DFT results

Compound; Space group; System; Method; Result
NbRuP; Pnma; (010) surface, 3.7 Å film; HSE06; density of states within about 0.2 eV of the Fermi level 0.689 states/eV per atom
(010)-oriented monoclinic ScNb2O6 surface; P2_1/c, no. 14; 4.8 Å film; r2SCAN; density of states within about 0.2 eV of the Fermi level 0.246 states/eV per atom
monoclinic NbFeSe2; P2_1/c, no. 14; 2D sheet, 1 layer; LDA; "density of states within about 0.2 eV of the Fermi level 0.532 states/eV per atom; spin polarisation near the Fermi level -8.75 %; largest spin moment on one atom 1.914 μB"
Hf2ZrNbN4; P-6m2; -; HSE06; density of states within about 0.2 eV of the Fermi level 0.314 states/eV per atom
(101)-oriented tetragonal BaNiAuP surface; P4/nmm, no. 129; 11.0 Å film; GAM; density of states within about 0.2 eV of the Fermi level 0.575 states/eV per atom
cubic ScIrCoSn; F-43m, no. 216; -; mTASK; "density of states within about 0.2 eV of the Fermi level 0.319 states/eV per atom; mean Fermi velocity 5.749 10⁵ m/s; spin polarisation near the Fermi level 41.98 %; largest spin moment on one atom 1.639 μB"
half-Heusler TiNiSb; -; -; BLYP; "density of states within about 0.2 eV of the Fermi level 1.314 states/eV per atom; mean Fermi velocity 2.102 10⁵ m/s"
(010)-oriented orthorhombic Rh5Si3 surface; Pbam, no. 55; 10.1 Å film; r2SCAN; density of states within about 0.2 eV of the Fermi level 0.557 states/eV per atom
(010)-oriented orthorhombic HfCoSi surface; Pnma, no. 62; 3.8 Å film; vdW-DF2; density of states within about 0.2 eV of the Fermi level 1.048 states/eV per atom
monoclinic Zr2TiSe3Te3; Cm, no. 8; 2D sheet, 1 layer; rVV10; density of states within about 0.2 eV of the Fermi level 0.299 states/eV per atom
tetragonal Ag5Cu3; I4mm, no. 107; -; PBEsol; "density of states within about 0.2 eV of the Fermi level 0.253 states/eV per atom; shear modulus (Hill average) 37.29 GPa; Young's modulus (Hill average) 102.3 GPa; elastic constant C11 163.0 GPa; elastic constant C12 116.7 GPa; elastic constant C13 121.9 GPa"
tetragonal Rh4Co5; I4/mmm, no. 139; -; PBEsol; "density of states within about 0.2 eV of the Fermi level 1.413 states/eV per atom; spin polarisation near the Fermi level -14.76 %; shear modulus (Hill average) 122.2 GPa; Young's modulus (Hill average) 313.9 GPa; elastic constant C11 439.7 GPa; elastic constant C12 91.34 GPa"
(110)-oriented cubic NbMnCoGa surface; F-43m, no. 216; 4.2 Å film; PBEsol+SOC; "density of states within about 0.2 eV of the Fermi level 1.094 states/eV per atom; largest spin moment on one atom 2.071 μB; largest orbital moment on one atom, in size 0.022 μB"
rock-salt GaP; Fm-3m; (001) surface, 5.1 Å film; r2SCAN; density of states within about 0.2 eV of the Fermi level 0.555 states/eV per atom
(010)-oriented orthorhombic Y6Au5Sn surface; Cmmm, no. 65; 7.6 Å film; HSE06; density of states within about 0.2 eV of the Fermi level 0.589 states/eV per atom
(001)-oriented orthorhombic Rh2Ni3 surface; Immm, no. 71; 19.2 Å film; WC; "density of states within about 0.2 eV of the Fermi level 1.816 states/eV per atom; spin polarisation near the Fermi level -27.70 %; largest spin moment on one atom 0.798 μB"